indium selenide In$_4$Se [P$\bar{4}$2$_1$c, #114] | PBEsol | atomic volume 25.5 Å^3/atom